Computed values

At the r²SCAN level, NaGaO2 (sodium gallate) in R-3m, no. 166 (+1% equibiaxial strain in (0001)) shows an energy relative to the unstrained cell of 2.377 meV/atom and a mean in-plane stress, positive in tension of 3.668 GPa.
At the r²SCAN level, YSi (yttrium monosilicide) in P21/m, no. 11 shows a lattice constant a of 4.287 Å, a lattice constant b of 3.840 Å, a lattice constant c of 5.698 Å, a density of 4.470 g/cm³, a mean distance to the nearest neighbour of 2.728 Å and a mean distance from Si to its 2 nearest neighbours of 2.498 Å. Experiment gives YSi (Cmcm) a density of 4.53 g/cm³ (X-ray).
According to optB88-vdW, ZnSiAs2 (zinc silicon arsenide) in R3m, no. 160 (+2% equibiaxial strain in (11-20)) has a volume of 23.5 Å³/atom.
According to mBEEF, Sr2CaSb2 in Cmc21, no. 36 has a mean electron effective mass of 0.39 m_e.
According to r²SCAN, WMoN in P4/nmm has a volume of 11.9 Å³/atom.
At the r²SCAN level, Au in Fm-3m shows an electron-phonon coupling constant λ of 0.211 and an electrons' mean free path at 300 K of 30.60 nm. Measurements on Au (Fm-3m) find an electron–phonon coupling constant of 0.13 (femtosecond pump-probe reflectivity).
At the r2SCAN+D4 level, AuPS2 in Cm, no. 8 (uniaxial strain ε = +0.8% along [001]) shows an energy relative to the unstrained cell of 0.192 meV/atom and a uniaxial stress, positive in tension of 0.416 GPa.
According to r2SCAN+rVV10, TiNbNi2Zn2 in P-3m1 (+1% uniaxial strain along [1-100]) has a volume of 13.3 Å³/atom.
At the PBEsol level, AgCuZn2 in I-4m2 shows an elastic constant C13 of 97.30 GPa, an elastic constant C33 of 161.7 GPa, an elastic constant C44 of 56.83 GPa, a Drude plasma energy (mean over directions) of 8.508 eV, a Drude plasma energy (in the basal plane) of 9.250 eV and a resistivity times mean free path, ρλ (mean over directions) of 8.881 10⁻¹⁶ Ω m².
At the r²SCAN level, ThCdNAs in R-3m, no. 166 (ε = +1.5% along [11-20], all other strain components zero) shows a computed band gap of 0.78 eV.
At the r2SCAN+SOC level, ZrCoNi4 in F-43m (at 2.5 GPa) shows a density of states within about 0.2 eV of the Fermi level of 0.641 states/eV per atom, a largest spin moment on one atom of 1.828 μB and a largest orbital moment on one atom, in size of 0.073 μB.
At the r2SCAN+rVV10 level, Sr2NiI6 in C2/m, no. 12 shows a hole mass (harmonic mean over directions) of 1.148 m_e and a largest spin moment on one atom of 1.488 μB.
According to MACE-MPA-0 (machine-learned potential), WCu5 in R32, no. 155 has a formation energy of 0.32 eV/atom.
At the OFR2 level, Pd3B in P6322, no. 182 shows a formation energy of -0.25 eV/atom.
At the PBEsol level, Al3PAsSb in C2221, no. 20 (P = 1.5 GPa) (remark: without LO-TO splitting) shows a highest zone-center phonon frequency of 427 cm-1.
According to PBEsol, K2PdO3 in C2/m has an elastic Debye temperature of 402.9 K.
At the r²SCAN level, Ti2PtNiAl2 in P-6m2, no. 187 shows a volume of 14.6 Å³/atom.
At the r²SCAN level, SrNiSi2 in R-3m, no. 166 shows a lowest optical phonon at the zone centre (negative if imaginary) of 126.2 cm⁻¹, a resistivity from phonons at 300 K (in the basal plane) of 12.65 μΩ cm, a resistivity from phonons at 300 K (along c) of 29.68 μΩ cm, an electron-phonon coupling constant λ of 0.277 and an electrons' mean free path at 300 K of 11.58 nm.
According to HSE06, MgTi2O4 in Fd-3m, no. 227 (ε = +2% along [001], all other strain components zero) has a lowest optical phonon at the zone centre (negative if imaginary) of -119.2 cm⁻¹.
According to PET-MAD-S 1.6 (machine-learned potential), Ga4AlBP6 in P3m1, no. 156 has a volume of 18.8 Å³/atom.
At the LDA level, Sc5AgS8 in F-43m, no. 216 shows a volume of 20.7 Å³/atom.
According to EAM (force field), MoPt5 in Cmmm, no. 65 has a lowest optical phonon at the zone centre (negative if imaginary) of 83.39 cm⁻¹.
According to r2SCAN+D3(BJ), NaLiCdTiO4 in I-4, no. 82 has a mean electron effective mass of 0.65 m_e.
According to r²SCAN, TlCu3O2 in P2, no. 3 has a density of 7.342 g/cm³, a mean distance to the nearest neighbour of 1.947 Å, a lattice constant a of 4.393 Å, a lattice constant b of 4.332 Å, a lattice constant c of 10.32 Å and a β of the conventional cell of 100.6 °.
According to PBEsol, Na5PS in P4/mmm, no. 123 has a bulk modulus of 29 GPa.
According to mBEEF, PdPtH6 in R-3, no. 148 has a density of states within about 0.2 eV of the Fermi level of 0.120 states/eV per atom.
According to r²SCAN, Ti6AgGa in P-6m2, no. 187 has a formation energy of -0.11 eV/atom.
At the HSE06 level, ordered BeSiP1.5Sb0.5 in C2, no. 5 shows a computed smallest direct gap of 1.453 eV, a hole mass (harmonic mean over directions) of 0.304 m_e, a shear modulus (Hill average) of 67.22 GPa, a Young's modulus (Hill average) of 161.2 GPa, a Poisson's ratio (Hill average) of 0.199 and a longitudinal speed of sound in a polycrystal of 7.383 km/s.
According to r²SCAN, FeZn3Te4 in P-42m, no. 111 has a formation energy of -0.40 eV/atom.
According to PBEsol, LiMnO2 (lithium manganese(III) oxide) in P2/c, no. 13 has a lattice constant a of 2.767 Å, a lattice constant b of 5.683 Å, a lattice constant c of 5.336 Å, a density of 4.345 g/cm³, a mean distance to the nearest neighbour of 1.930 Å and a β of the conventional cell of 121.2 °. In experiments on LiMnO2 (orthorhombic, Pmmn), the density is 4.2 g/cm³.
At the HSE06 level, W7Ir in C2/m, no. 12 shows a formation energy of 0.09 eV/atom.
According to PBEsol, LaPtIn3 in I4mm has a formation energy of -0.61 eV/atom.